formula	symmetry	method	formation energy [eV per atom]
AuCuSn2	#156	DFT-PBEsol	-0.08
ordered Ge0.5Si0.5O2	#44	SevenNet-0+D3(BJ) (machine-learned potential)	-2.19